Relaxed structures from a DFT study of Cl on N's site in free-standing monolayer ZrNCl (β)

They can include metastable forms and reference structures, such as a clean host or a free molecule. Learned potentials proposed many of the starting structures, and made any amorphous part.

A slab (Cl55N53Zr54, charge -1, net moment 1 μB), relaxed in HSE06:
162
Lattice="16.2183 9.3637 0 -16.2183 9.3637 0 0 0 22" pbc="T T F"
Cl -9.016 5.217 7.835
Cl -5.381 5.187 7.839
Cl 8.982 5.187 7.839
Cl -7.222 8.32 7.836
Cl -3.596 8.31 7.822
Cl 0.007 8.317 7.839
Cl 3.592 8.317 7.839
Cl 7.196 8.31 7.822
Cl 10.821 8.32 7.836
Cl -5.426 11.444 7.824
Cl 9.026 11.443 7.824
Cl -1.795 11.467 7.825
Cl 1.8 11.482 7.837
Cl 5.395 11.466 7.825
Cl -3.603 14.58 7.835
Cl -3.55 2.069 7.874
Cl 0.027 2.064 7.878
Cl 3.574 2.063 7.878
Cl 1.799 5.141 7.916
Cl -1.764 5.155 7.883
Cl 5.363 5.154 7.882
Cl -14.417 8.354 7.877
Cl -10.868 8.356 7.911
Cl 14.468 8.356 7.911
Cl -9.07 11.433 7.875
Cl 0.019 14.627 7.878
Cl 3.581 14.627 7.879
Zr 1.801 1.043 9.561
Zr -7.196 4.157 9.645
Zr -5.392 7.274 9.646
Zr 8.992 7.274 9.646
Zr -3.605 10.404 9.635
Zr 0.002 10.424 9.646
Zr 3.598 10.423 9.646
Zr 7.205 10.404 9.634
Zr -5.423 13.52 9.645
Zr -3.586 4.149 9.681
Zr 7.185 4.148 9.682
Zr 0.016 4.178 9.746
Zr 3.583 4.178 9.747
Zr -12.601 7.29 9.737
Zr -8.993 7.273 9.673
Zr -1.807 7.298 9.656
Zr 1.8 7.298 9.681
Zr 5.407 7.297 9.656
Zr 12.592 7.273 9.672
Zr -10.806 10.391 9.736
Zr -7.201 10.4 9.653
Zr 10.801 10.4 9.652
Zr 14.406 10.392 9.735
Zr -1.813 13.523 9.652
Zr 5.414 13.523 9.652
Zr 1.8 13.55 9.682
Zr -0.017 16.653 9.736
N -5.394 3.118 10.092
N -10.795 6.232 10.114
N -7.189 6.233 10.085
N -3.595 6.225 10.093
N 7.195 6.225 10.093
N 10.788 6.232 10.085
N -0.015 6.276 10.113
N 3.613 6.277 10.114
N -8.987 9.349 10.113
N 12.588 9.349 10.112
N -5.399 9.355 10.075
N -1.797 9.385 10.075
N 1.8 9.388 10.084
N 5.397 9.384 10.075
N 8.999 9.355 10.074
N -7.225 12.482 10.093
N -3.619 12.482 10.075
N 0.001 12.509 10.093
N 3.598 12.51 10.093
N 7.22 12.482 10.075
N -1.823 15.597 10.113
N 0.037 0.029 10.233
N -1.764 3.096 10.163
N 1.801 3.059 10.233
N 5.363 3.095 10.164
N -12.655 9.394 10.234
N 1.8 15.655 10.166
N -3.61 4.168 11.828
N 7.21 4.168 11.829
N -8.973 7.264 11.824
N -5.397 7.278 11.797
N -1.818 7.32 11.805
N 5.417 7.32 11.806
N 8.997 7.277 11.797
N 12.573 7.264 11.824
N 1.8 7.35 11.827
N -7.165 10.4 11.804
N -3.607 10.41 11.787
N -0.011 10.424 11.797
N 3.611 10.423 11.797
N 7.207 10.41 11.787
N 10.765 10.401 11.803
N -5.422 13.516 11.796
N -1.825 13.492 11.804
N 1.801 13.536 11.829
N 5.425 13.492 11.804
N 9.021 13.515 11.796
N -0.054 4.239 11.898
N 3.652 4.237 11.9
N -10.728 10.368 11.893
N 14.328 10.366 11.891
N -0.074 16.584 11.891
N 3.673 16.581 11.891
Cl 1.803 1.057 12.152
Zr -7.178 6.224 12.24
Zr 10.778 6.224 12.24
Zr -3.602 6.254 12.246
Zr 7.202 6.253 12.247
Zr -5.38 9.355 12.232
Zr -1.81 9.39 12.233
Zr 1.8 9.411 12.239
Zr 5.41 9.39 12.233
Zr 8.98 9.355 12.232
Zr -7.205 12.479 12.246
Zr -3.627 12.47 12.233
Zr -0.007 12.485 12.247
Zr 3.608 12.485 12.247
Zr 7.227 12.47 12.233
Zr 10.805 12.48 12.245
Zr -1.839 3.133 12.303
Zr -0.021 6.331 12.256
Zr 3.62 6.331 12.257
Zr -8.915 9.341 12.262
Zr 12.514 9.342 12.261
Zr -10.779 12.496 12.305
Zr -1.874 15.536 12.262
Zr 5.474 15.536 12.262
Zr 1.801 15.583 12.304
Zr 1.799 3.491 12.412
Zr -12.329 9.199 12.409
Zr 15.933 9.201 12.403
Cl -5.41 5.204 14.062
Cl 9.011 5.204 14.062
Cl -1.842 5.252 14.091
Cl 5.44 5.251 14.092
Cl -7.165 8.314 14.072
Cl -3.608 8.339 14.06
Cl 7.208 8.34 14.061
Cl 10.763 8.315 14.071
Cl -0.02 8.372 14.07
Cl 3.619 8.373 14.07
Cl -8.953 11.442 14.093
Cl -5.396 11.439 14.058
Cl -1.817 11.442 14.058
Cl 5.417 11.442 14.058
Cl 8.997 11.44 14.057
Cl 12.552 11.446 14.092
Cl 1.8 11.453 14.066
Cl -3.639 14.53 14.073
Cl -0.027 14.519 14.09
Cl 3.63 14.521 14.09
Cl 7.238 14.533 14.073
Cl -0.092 2.143 14.161
Cl 3.7 2.135 14.163
Cl 1.799 5.36 14.178
Cl -10.691 8.25 14.168
Cl 14.294 8.252 14.164
Cl 1.811 17.584 14.166
